First-principles data

moly disulfide (P63/mmc), P at the S position
functional: r²SCAN+rVV10 with HSE06 band edges
remark: The perfect crystal gains by a distortion that a defect or a carrier set off in another calculation, so it is probably unstable at 0 K, and these numbers are for the undistorted form
number of unpaired electrons in the 0 charge state: 1
number of unpaired electrons in the -1 charge state: 0.00

tricalcium borate (R-3c), interstitial O
functional: r²SCAN with HSE06 band edges
number of unpaired electrons in the +1 charge state: 1
number of unpaired electrons in the 0 charge state: 0.00
number of unpaired electrons in the -1 charge state: 1
number of unpaired electrons in the -2 charge state: 0.00

cubic Sc2O3 (Ia-3), Si on O's site
functional: r²SCAN with HSE06 band edges
remark: further charges may be stable
number of unpaired electrons in the +4 charge state: 0.00
number of unpaired electrons in the +3 charge state: 1
number of unpaired electrons in the 0 charge state: 0.00
number of unpaired electrons in the -1 charge state: 1
number of unpaired electrons in the -2 charge state: 0.00

Ba2Y2O5 (C2/m), N at the O position, lattice site 4i, frac. coords [0.34, 0, 0.62]
functional: r²SCAN with HSE06 band edges
number of unpaired electrons in the +2 charge state: 1
number of unpaired electrons in the 0 charge state: 1
number of unpaired electrons in the -1 charge state: 0.00

HgCdTe2 (P3m1), Te-on-Hg antisite defect
functional: r²SCAN+rVV10 with HSE06 band edges
remark: further charges may be stable
number of unpaired electrons in the +2 charge state: 0.00
number of unpaired electrons in the +1 charge state: 1
number of unpaired electrons in the 0 charge state: 0.00

Si2(CN2)N2 (Aea2), Cr at the C position
functional: r²SCAN with HSE06 band edges
number of unpaired electrons in the +2 charge state: 0.00
number of unpaired electrons in the +1 charge state: 1
number of unpaired electrons in the 0 charge state: 2
number of unpaired electrons in the -2 charge state: 2
number of unpaired electrons in the -3 charge state: 1

Na3AgO2 (Ibam), F at the O position
functional: r²SCAN with HSE06 band edges
remark: further charges may be stable
number of unpaired electrons in the +1 charge state: 0.00
number of unpaired electrons in the 0 charge state: 1

BaZn2(AsO4)2 (P21/c), N at the O position, 4e (0.24, 0.08, 0.82)
functional: r²SCAN with HSE06 band edges
number of unpaired electrons in the +1 charge state: 2
number of unpaired electrons in the 0 charge state: 1
number of unpaired electrons in the -1 charge state: 0.00

TiO2-II (Pbcn), O vacancy
functional: r²SCAN with HSE06 band edges
remark: further charges may be stable
number of unpaired electrons in the +2 charge state: 0.00
number of unpaired electrons in the +1 charge state: 1

Ba2LaTaO6 (C2/m), Ba-on-La antisite defect
functional: r²SCAN with HSE06 band edges
number of unpaired electrons in the +1 charge state: 0.00
number of unpaired electrons in the 0 charge state: 1
number of unpaired electrons in the -1 charge state: 0.00

3C-gallium monophosphide, interstitial P
functional: r²SCAN with HSE06 band edges
number of unpaired electrons in the +3 charge state: 0.00
number of unpaired electrons in the +2 charge state: 1
number of unpaired electrons in the +1 charge state: 0.00
number of unpaired electrons in the 0 charge state: 1
number of unpaired electrons in the -1 charge state: 0.00

calcium magnesium nitride (P-3m1), C at the N position
functional: r²SCAN with HSE06 band edges
number of unpaired electrons in the +2 charge state: 3
number of unpaired electrons in the +1 charge state: 2
number of unpaired electrons in the 0 charge state: 1
number of unpaired electrons in the -1 charge state: 0.00

cadmium pyroborate (P-1), C at the O position, lattice site 2i, frac. coords [0.27, 0.7, 0.06]
functional: r²SCAN with HSE06 band edges
number of unpaired electrons in the +2 charge state: 0.00
number of unpaired electrons in the +1 charge state: 1
number of unpaired electrons in the 0 charge state: 2
number of unpaired electrons in the -1 charge state: 1
number of unpaired electrons in the -2 charge state: 0.00

YBO2Se (Cmc21), Zr at the Y position
functional: r²SCAN with HSE06 band edges
number of unpaired electrons in the +1 charge state: 0.00
number of unpaired electrons in the 0 charge state: 1
number of unpaired electrons in the -1 charge state: 2

Mg3ZnO4 (P4/mmm), Mg vacancy, site 2h at 0.5 0.5 0.25
functional: r²SCAN with HSE06 band edges
remark: further charges may be stable
number of unpaired electrons in the -1 charge state: 1
number of unpaired electrons in the -2 charge state: 0.00

Ca5Si2N6 (C2/m), Fe on Ca's site, site 4i at 0.09 0 0.71
functional: r²SCAN with HSE06 band edges
number of unpaired electrons in the +2 charge state: 4
number of unpaired electrons in the +1 charge state: 3
number of unpaired electrons in the 0 charge state: 4
number of unpaired electrons in the -1 charge state: 3
number of unpaired electrons in the -2 charge state: 2

Ta2Ni3S8 (Pbam), F at the S position, Wyck. 4h, x/a = 0.08, y/b = 0.36, z/c = 0.5
functional: r²SCAN with HSE06 band edges
remark: further charges may be stable
number of unpaired electrons in the +1 charge state: 0.00
number of unpaired electrons in the 0 charge state: 1

CuInTe2 (I-42d), Sn on In's site
functional: r²SCAN+rVV10 with HSE06 band edges
number of unpaired electrons in the +1 charge state: 0.00
number of unpaired electrons in the 0 charge state: 1
number of unpaired electrons in the -1 charge state: 0.00

Hf2N2S (P-3m1), C on N's site
functional: r²SCAN with HSE06 band edges
remark: further charges may be stable
number of unpaired electrons in the +2 charge state: 1
number of unpaired electrons in the 0 charge state: 1
number of unpaired electrons in the -1 charge state: 0.00

Ag2GaAlS4 (I-4), missing Ag atom, 2c position, (x, y, z) = (0, 0.5, 0.25)
functional: r²SCAN with HSE06 band edges
remark: further charges may be stable
number of unpaired electrons in the 0 charge state: 1
number of unpaired electrons in the -1 charge state: 0.00

NbO(AsO4) (P4/n), missing O atom, 2c position, (x, y, z) = (0.25, 0.25, 0.73)
functional: r²SCAN with HSE06 band edges
remark: further charges may be stable
number of unpaired electrons in the +2 charge state: 0.00
number of unpaired electrons in the +1 charge state: 1

strontium selenite (P21/c), missing Sr atom
functional: r²SCAN+rVV10 with HSE06 band edges
number of unpaired electrons in the +2 charge state: 2
number of unpaired electrons in the -1 charge state: 1
number of unpaired electrons in the -2 charge state: 0.00

Y3ScO6 (R-3), Y-on-Sc antisite defect, Wyckoff site 3b, x = 0, y = 0, z = 0.5
functional: r²SCAN with HSE06 band edges
number of unpaired electrons in the 0 charge state: 0.00
number of unpaired electrons in the -1 charge state: 1
number of unpaired electrons in the -2 charge state: 0.00

FeSbSe (P21/c), Br at the Se position
functional: r²SCAN with HSE06 band edges
number of unpaired electrons in the +1 charge state: 0.00
number of unpaired electrons in the 0 charge state: 1

Mg2Zn3SeS4 (I-4m2), N at the Se position
functional: r²SCAN with HSE06 band edges
remark: further charges may be stable
number of unpaired electrons in the 0 charge state: 1
number of unpaired electrons in the -1 charge state: 0.00

Ba2WO3F4 (Cc), La on Ba's site, site 4a at 0 0.12 0
functional: r²SCAN with HSE06 band edges
remark: further charges may be stable
number of unpaired electrons in the +1 charge state: 0.00
number of unpaired electrons in the 0 charge state: 1

cubic zirconium tungstate (P213), Cl at the O position, at (0.48, 0.48, 0.48), Wyckoff 4a
functional: r²SCAN with HSE06 band edges
remark: further charges may be stable
number of unpaired electrons in the +1 charge state: 0.00
number of unpaired electrons in the 0 charge state: 1

CuAsO4 (C2/m), missing As atom
functional: r²SCAN+rVV10 with HSE06 band edges
remark: further charges may be stable
number of unpaired electrons in the +1 charge state: 0.00
number of unpaired electrons in the 0 charge state: 1
number of unpaired electrons in the -1 charge state: 2

PtO2N2 (R-3m), F at the O position
functional: r²SCAN+rVV10 with HSE06 band edges
number of unpaired electrons in the +1 charge state: 0.00
number of unpaired electrons in the 0 charge state: 1
number of unpaired electrons in the -1 charge state: 0.00

InAlN2 (Pna21), interstitial Al
functional: r²SCAN with HSE06 band edges
remark: further charges may be stable
number of unpaired electrons in the +3 charge state: 0.00
number of unpaired electrons in the +2 charge state: 1
number of unpaired electrons in the +1 charge state: 0.00

kyawthuite (bismuth antimonate), N at the O position, Wyckoff site 8f, x = 0.19, y = 0.46, z = 0.68
functional: r²SCAN with HSE06 band edges
number of unpaired electrons in the +1 charge state: 2
number of unpaired electrons in the 0 charge state: 1
number of unpaired electrons in the -1 charge state: 0.00

zircon-type scandium orthovanadate, Si at the vanadium position
functional: r²SCAN with HSE06 band edges
remark: further charges may be stable
number of unpaired electrons in the 0 charge state: 1
number of unpaired electrons in the -1 charge state: 0.00